{"formula": "(0001) face of 4H-SiC, each outermost silicon atom capped by one OH, after exchanging 6.1 OH per square nanometer for chlorine", "case": "removal of one surface atom as SiCl(g), 0.98 nm² surface cell", "xc": "r²SCAN+rVV10", "remark": "not checked against measurements; an upper bound; on the hexagonally stacked one of this polytype's two terraces; the starting surface has a lower form", "removal energy (at the easiest site found, with any ligands taken from the surface) [eV]": 8.86}
{"formula": "amorphous mixed oxide of indium, gallium and zinc in the atomic proportions 4:2:3", "case": "O atom (bonded to 2 In, 1 Ga and 1 Zn; to 2 In, 2 Ga and 1 Zn without the defect; 2.37 Å from the defect) at an O vacancy (charge +2; the missing O was bonded to 2 In and 1 Ga; nearest metals In at 2.3 Å, In at 2.3 Å, Ga at 2.4 Å, Zn at 2.6 Å and Zn at 3.4 Å)", "xc": "r2SCAN", "remark": "not checked against measurements; a learned potential made the glass; without the cell's charged background, about 0.2 eV higher per unit of positive charge; with the core hole its sign may differ", "initial-state O 1s binding-energy shift (relative to its element's mean in the defect-free film) [eV]": -0.10, "initial-state O 1s binding-energy shift (relative to the same atom without the defect) [eV]": 0.11}
{"formula": "reaction N2* → 2 N* on Co/Si-terminated CoSi(100) precovered with 15.4 Si per nm²", "case": "surface cell area 1.17 nm²", "xc": "optB88-vdW//rev-vdW-DF2", "remark": "the same calculation in rev-vdW-DF2 missed its lab check on clean surfaces' barriers; the surface itself rearranges", "activation barrier from the adsorbed reactant [eV]": 0.77, "reverse activation barrier from the separately adsorbed products [eV]": 3.47, "energy of the transition state relative to the gas-phase reactant [eV]": 0.60}
{"formula": "the reaction cyclo[CH2CH2CH2CH2CHCH]* → cyclo[CH2CH2CH2CHCHCH]* + H* on Si-terminated Mo3Si(110)", "xc": "r²SCAN+rVV10//rev-vdW-DF2", "remark": "not checked against measurements", "reaction energy (each species adsorbed separately) [eV]": -0.11}
{"formula": "aqueous [Cu(C₂H₃O₂)₂(H₂O)₃] complex", "case": "square pyramidal, doublet, ligand bound by 2 carboxyl O; ligand, in any protonation state: acetate", "xc": "B3LYP-D4/C-PCM with 12 explicit outer waters", "mean bond length from Cu to the ligand's carboxyl O [Å]": 2.018, "mean bond length from Cu to water [Å]": 2.085, "number of hydrogen bonds donated to the outer waters": 4, "number of hydrogen bonds accepted from the outer waters": 6}
{"formula": "amorphous mixed oxide of indium, gallium and zinc in the atomic proportions 2:2:1", "case": "O atom (bonded to 1 In and 2 Ga at 1.85 to 2.15 Å), quenched structure 1, no defects", "xc": "HSE06 on r²SCAN geometries", "remark": "such values missed their lab check; a learned potential made the glass", "quadrupole coupling C_Q of ¹⁷O [MHz]": 4.58}
{"formula": "dissociation of adsorbed Al(N(CH₃)₂)(acac) into adsorbed Al(N(CH₃)₂) and adsorbed acac on the Al/Co-terminated CoAl(110) surface", "case": "acac: acetylacetonate", "xc": "harmonic transition-state theory on rev-vdW-DF2", "remark": "this method missed its lab check on barriers; DFT didn't follow the whole path", "log10 of the forward rate constant in s⁻¹ (200 °C)": 2.9, "log10 of the forward rate constant in s⁻¹ (300 °C)": 4.6, "log10 of the forward rate constant in s⁻¹ (400 °C)": 5.8, "log10 of the backward rate constant in s⁻¹ (300 °C, per site at unit coverages)": 9.9}
{"formula": "amorphous In-Ga mixed oxide with a molar In-to-Ga ratio of 1:1", "case": "O atom (neighbours In at 2.10 Å (which has 7 O), In at 2.10 Å (5 O), In at 2.17 Å (4 O), In at 2.28 Å (7 O); 2.95 Å from the defect) at an O vacancy (charge +1; the missing O was bonded to 3 In and 1 Ga; nearest metals Ga at 2.1 Å, In at 2.1 Å, In at 2.3 Å, In at 2.5 Å and Ga at 3.3 Å)", "xc": "HSE06 on r²SCAN geometries", "remark": "not checked against measurements; a learned potential made the glass; this form is never the stable one in HSE06", "isotropic ¹⁷O hyperfine coupling [MHz]": -72.5, "principal ¹⁷O hyperfine value (smallest in size) [MHz]": -61.1, "principal ¹⁷O hyperfine value (middle in size) [MHz]": -61.7, "principal ¹⁷O hyperfine value (largest in size) [MHz]": -94.7}
{"formula": "bilayer of WSSe (S-W-Se from the bottom) on MoSSe (Se-Mo-S from the bottom) with its upper layer shifted 7/12 of the cell's long diagonal from AbA AbA stacking", "case": "sites lettered from the bottom, anions in capitals, strained to a common lattice, AbA BcB is at 1/3", "xc": "r²SCAN+rVV10", "remark": "not checked against measurements", "energy relative to AbA BcB stacking [meV per unit cell]": 7.87, "interlayer spacing between the facing atomic planes [Å]": 3.138, "electrostatic potential step (vacuum above minus below) [mV]": 51.0}
{"formula": "the aqueous cleavage of the Si-O bond of Si(CH(CH3)2)(OH)2-OSiH3 (a cluster model of a low-k film or a silane's monolayer) by HF with H3O⁺", "case": "3 further explicit waters, etchant at 1 mol/L, its parts already together, associative path", "xc": "r²SCAN-D4/SMD//B3LYP-D4", "remark": "this method missed its lab check", "Gibbs energy of the third intermediate relative to the separated reactants (adduct, 25 °C) [kJ/mol]": 47.6, "Gibbs energy of the product complex relative to the separated reactants (25 °C) [kJ/mol]": 10.1}
{"formula": "amorphous mixed oxide of indium, gallium and zinc in the atomic proportions 5:1:3", "case": "Zn atom (neighbours O at 1.90, 1.93, 1.94 and 2.03 Å; nearest metal Zn at 2.90 Å; 2.32 Å from the defect) at interstitial H (charge +1; as a hydroxyl; nearest metals Zn at 2.3 Å, Zn at 2.6 Å, In at 2.6 Å, In at 2.6 Å and Ga at 2.8 Å)", "xc": "LAK ΔSCF on r²SCAN geometries", "remark": "not checked against measurements; a learned potential made the glass; without the cell's charged background, about 0.2 eV higher per unit of positive charge", "core-level Zn 2p binding-energy shift (relative to its element's mean in the defect-free film) [eV]": -0.19}
{"formula": "unsupported 6-cation-layer HfO₂ (001) slab cleaved from the tetragonal P42/nmc phase", "case": "Miller indices referred to a 3.6 × 3.6 × 5.2 Å cell, under -1.5% biaxial strain, clean surfaces", "xc": "one-shot HSE06 on r²SCAN+rVV10 orbitals and geometries", "remark": "not checked against measurements", "surface energy (mean of both faces, relative to the equally strained crystal) [J/m2]": 1.3, "energy relative to the bulk monoclinic (P21/c) phase without strain [meV per cation]": 519.4, "energy of the equally strained crystal that it was cut from relative to the bulk monoclinic (P21/c) phase without strain [meV per cation]": 186.1}
{"formula": "LuSi (lutetium monosilicide)", "sg": "Cmcm", "case": "complex of one Si atom on an Lu site and one Lu vacancy", "xc": "RPBE + transition-state theory with r²SCAN vibrations", "remark": "the same calculation in r2SCAN missed its lab check on diffusion in compounds; its lowest form is 2 × Lu vacancy plus Si interstitial; a lower path may exist", "log10 of the defect's own diffusion coefficient in cm²/s at 300 °C (along b)": -17.9}
{"formula": "Na interstitial in a-SiOCN with 11% H", "case": "E_F halfway between the valence and conduction band edges", "xc": "r2SCAN", "remark": "not checked against measurements; the glass is a bond-switching model", "most stable charge state [e]": 1}
{"formula": "hydroxylated monoclinic ZrO2(-111), with 4.5 bridging OH per nm²", "case": "reaction Ru(tmm)(CO)3 → Ru(tmm)(CO)2* + CO (Ru(tmm)(CO)3 = tricarbonyl(trimethylenemethane)ruthenium) at a full inhibitor layer of butanethiol (bound by BuSH + OH* → C4H9S* + H2O; 3.0 per nm²), less one molecule per cell,, 1.33 nm² cell, gas at 10 Pa", "xc": "transition-state theory on optB88-vdW//r²SCAN+rVV10", "remark": "not checked against measurements; from a constrained structure, not a true saddle; the constraint may raise the top; with estimated vibrations", "log10 of the rate constant of the reaction from the adsorbed state in s⁻¹ (250 °C)": -6.7}
{"formula": "an isolated pair of neutral Be and Ba atoms", "case": "lowest electronic state found, spin-unrestricted", "xc": "scalar-relativistic r²SCAN", "expectation value of S² (0.9 Å apart)": 2.01, "expectation value of S² (1 Å apart)": 2.01, "expectation value of S² (1.1 Å apart)": 2.01, "expectation value of S² (1.2 Å apart)": 2.02, "expectation value of S² (1.3 Å apart)": 2.02, "expectation value of S² (1.4 Å apart)": 2.17}
{"formula": "reaction ZrCl₃I⁺(g) → ZrCl₂I(g) + Cl⁺(g)", "xc": "ωB97M-V//ωB97X-D3(BJ)", "remark": "not checked against measurements", "dissociation energy at 0 K [eV]": 8.04}
{"formula": "alpha-quartz silica", "case": "complex of a P substitutional on Si and a F substitutional on O, charge state 0, C1 symmetry", "xc": "RPBE at r²SCAN's lattice", "mean distance from P to 3 O neighbours (for the defect's P) [Å]": 1.647, "bond length F-Si (at the defect) [Å]": 1.591}
{"formula": "MoC", "sg": "P-6m2", "case": "Cu migration by the vacancy mechanism, on C's site, paired with a vacancy of C", "xc": "optB86b-vdW on r²SCAN geometries", "remark": "not checked against measurements; activation energies built on it missed their lab check", "migration barrier (within the (001) plane) [eV]": 1.87, "upper bound on the migration barrier (in all three dimensions) [eV]": 4.60, "top of the highest hop in which the guest moves (above the lowest guest-vacancy pair) [eV]": 0.63}
{"formula": "Li₃Au", "sg": "Fm3̄m", "case": "DFT-r2SCAN optimised crystal structure", "xc": "PBEsol + Boltzmann transport with a constant mean free path", "remark": "not checked against measurements; the lattice has imaginary phonons at 295 K in one or more functionals", "transverse orbital magnetoresistance Δρ/ρ (averaged over three axes, with field times mean free path at 100 T nm) [%]": 0.72, "transverse orbital magnetoresistance Δρ/ρ (averaged over three axes, with field times mean free path at 1000 T nm) [%]": 20, "longitudinal orbital magnetoresistance Δρ/ρ (averaged over three axes, with field times mean free path at 100 T nm) [%]": 0.19, "longitudinal orbital magnetoresistance Δρ/ρ (averaged over three axes, with field times mean free path at 1000 T nm) [%]": 9.1}
{"formula": "isolated neutral Ni–Mo atom pair", "case": "lowest-energy state found, separate α and β spatial orbitals", "xc": "scalar-relativistic Hartree-Fock", "remark": "unlike r2SCAN's", "net number of unpaired spins (1.4 Å apart)": 6, "net number of unpaired spins (1.5 Å apart)": 6}
{"formula": "gaseous ZnEt(CF3)", "case": "name: ethyl(trifluoromethyl)zinc", "xc": "ωB97M-V//ωB97X-D3(BJ)", "Zn 4s share of the extra electron's orbital in the relaxed anion [%]": 40, "C 2p share of the extra electron's orbital in the relaxed anion [%]": 14, "C 2s share of the extra electron's orbital in the relaxed anion [%]": 9, "share of the extra electron's orbital in the relaxed anion that lies outside the free atoms' occupied shells [%]": 33, "root-mean-square radius of the extra electron's orbital in the relaxed anion [Å]": 2.3}
{"formula": "beta-silicon nitride", "sg": "P6₃/m", "case": "Sb substitutional on N, charge +1, spin 1/2, on the N site with 3 Si at a mean 1.74 Å, about Cs symmetry, nucleus: Si with 4 N at 1.70 to 1.84 Å, 4.99 Å from the atom with the most spin", "xc": "PBEsol on HSE06 geometries", "remark": "this charge is never the stable one", "net spin on the atom (in its Voronoi cell) [electrons]": 0.005}
{"formula": "gas-phase dissociation Ni(CO)2(thf) → Ni(CO)2 + THF", "case": "thf: tetrahydrofuran", "xc": "r²SCAN-D4//ωB97X-D3(BJ)", "remark": "not checked against measurements", "bond dissociation energy at 0 K [eV]": 0.96}
{"formula": "cubic scandium oxide", "case": "complex of a vacant Sc site and a N substitutional on O, charge +2, C1 symmetry, local vibrational mode: the 3rd highest of 3", "xc": "r2SCAN", "share of the mode's kinetic energy (on an O 1.27 Å from the defect's N)": 0.42, "share of the mode's kinetic energy (on an O 1.26 Å from the defect's N)": 0.40, "share of the mode's kinetic energy (on the defect's N)": 0.17}
{"formula": "gaseous ZrH2Cl⁻", "case": "triplet, anion of: chlorodihydridozirconium", "xc": "ωB97X-D3(BJ)", "remark": "a ground state's spin is unsure", "Hirshfeld charge on the Zr atom [e]": -0.06, "Hirshfeld charge on each H atom [e]": -0.28, "Hirshfeld charge on the Cl atom [e]": -0.39, "Hirshfeld spin population on the Zr atom": 1.90, "Hirshfeld spin population on each H atom": 0.03, "Hirshfeld spin population on the Cl atom": 0.04}
{"formula": "glassy Al₂SiO₅", "case": "one H2 molecule, at rest in the lowest-energy site of one cell, centered 2.48 Å from the nearest atom of the pristine glass, shortest contact H–O 2.30 Å", "xc": "r²SCAN+rVV10", "remark": "a learned potential made the glass; bonds of the glass change; counted from a lower form of the glass", "harmonic wavenumber of the guest with the glass held still (highest mode) [cm-1]": 4350, "harmonic wavenumber of the guest with the glass held still (2nd highest mode) [cm-1]": 520, "harmonic wavenumber of the guest with the glass held still (3rd highest mode) [cm-1]": 490, "harmonic wavenumber of the guest with the glass held still (4th highest mode) [cm-1]": 370, "harmonic wavenumber of the guest with the glass held still (5th highest mode) [cm-1]": 300, "harmonic wavenumber of the guest with the glass held still (6th highest mode) [cm-1]": 230}
{"formula": "an isolated pair of neutral Zn and Os atoms", "case": "lowest electronic state found, relative to the separate atoms", "xc": "scalar-relativistic MP2", "remark": "not checked against measurements; lacks spin-orbit coupling, which matters here", "interaction energy (1.6 Å apart) [eV]": 10.92, "interaction energy (1.8 Å apart) [eV]": 4.065, "interaction energy (2 Å apart) [eV]": 1.056, "interaction energy (2.2 Å apart) [eV]": -0.102, "interaction energy (2.4 Å apart) [eV]": -0.368}
{"formula": "an adatom of O on free-standing monolayer SnO", "xc": "r²SCAN+rVV10", "remark": "such values missed their lab check", "transition level above valence band (+2/0) [eV]": 0.17, "transition level below conduction band (+2/0) [eV]": 3.25, "transition level relative to the vacuum level (+2/0) [eV]": -5.69, "transition level above valence band (0/-2) [eV]": 2.29, "transition level below conduction band (0/-2) [eV]": 1.13, "transition level relative to the vacuum level (0/-2) [eV]": -3.56}
{"formula": "underdense amorphous InGaZnO₄ of density 5.53 g/cm³", "case": "O atom (bonded to 2 Ga and 1 Zn; 3.64 Å from the defect) at an O vacancy (charge +2; the missing O was bonded to 1 Ga and 3 Zn; nearest metals Ga at 2.3 Å, Zn at 2.6 Å, Zn at 3.1 Å, Zn at 3.5 Å and Ga at 3.6 Å)", "xc": "r2SCAN", "remark": "such values missed their lab check; a learned potential made the glass", "quadrupole coupling C_Q of ¹⁷O [MHz]": 5.06, "field-gradient asymmetry η": 0.37}
{"formula": "H atom adsorbed on Rh(111) at a CH₃ precoverage of 7.9 nm⁻²", "case": "surface cell area 1.01 nm²", "xc": "RPBE//rev-vdW-DF2", "remark": "the same calculation in rev-vdW-DF2 missed its lab check on clean surfaces; the search may have missed a lower arrangement of the layer", "formation energy (against H2(g)) [eV]": -0.05, "change in adsorption energy from the clean surface (positive if weaker) [eV]": 0.32}
{"formula": "the gas-phase reaction SiH3(hfac) → SiH3 + hfac", "case": "hfac: hexafluoroacetylacetonato", "xc": "CCSD(T)//PBE0-D3(BJ)", "remark": "not checked against measurements", "bond dissociation enthalpy at 298 K [kJ/mol]": 404.7}